| Formula | Case | Functional | Remark | Percentage of sites whose stable charge state is +1 [%] |
|---|---|---|---|---|
| H interstitial in amorphous InGaZnO4 (cooling rate 270 K/ps) | 30 sampled electron trap sites, EF at the CBM | HSE06 (relaxed in HSE06) | a learned potential made the glass | 100 |